| compound | symmetry | method | remark | mixing energy relative to BP and AlP in the F-43m structure [meV atom⁻¹] |
|---|---|---|---|---|
| AlB3P4 | P-43m | DFT (PBE) | - | 258.3 |
| AlBP2 | P-4m2 | DFT (PBEsol) | doubtful: the cell and its end members may not have kept one structure | 260.0 |